Computed values

[r2SCAN meta-GGA] HfCr6Ga6 (space group Imm2, #44): avg. Bader charge (Hf) = 1.48 e, avg. Bader charge (Cr) = 0.31 e, avg. Bader charge (Ga) = -0.56 e